[AM05] Hg2SeTe2Zn (C2, monoclinic): calculated band gap = 1.18 eV
[r²SCAN] tetragonal AIS, zirconium on the indium site (Zr_In), 1 in 8: a = 5.875 Å, unit-cell edge length c = 11.46 Å, avg. dopant–NN distance (4 neighbors) = 2.462 Å, per-atom volume change ΔV/V0 = 0.432 %
[r²SCAN+SOC] Ag3AuY4 (P4/mmm, tetragonal), neutral yttrium-on-gold antisite defect (Y_Au), 32-atom cell, from the pure elements (remark: doubtful: it includes the strain energy of another functional's geometry): defect formation energy = 3.37 eV
[rMS-RPBEl] Ge3Se2Sn2Te3(11-20) surface (R3m, rhombohedral), 8.3 Å film (remark: doubtful: it includes the strain energy of another functional's geometry): surface energy per unit area = 0.15 J m-2
[GGA-PBEsol] CrV(110) surface (Imma, orthorhombic), 3.5 Å film (remark: doubtful): density of states N(E) averaged over approximately EF ± 0.2 eV = 1.332 states/eV per atom
[PET-OMat-S (machine-learned potential)] Mg2Rh (P-62m, hexagonal): stiffness matrix element C44 = 28.34 GPa, Poisson's ratio from the Hill-averaged bulk and shear moduli = 0.325, longitudinal sound speed in the polycrystalline material = 4.974 km/s, speed of sound (shear waves, polycrystal) = 2.534 km/s, Debye temperature from elastic wave velocities = 327.5 K
[vdW-DF3-opt2] In2Mg(001) surface (C2/c, monoclinic), 13.7 Å film: work function Φ = 4.05 eV
[HSEsol] HfSnPtSe6 (Cm), sheet, 1 layer: ionization potential = 6.22 eV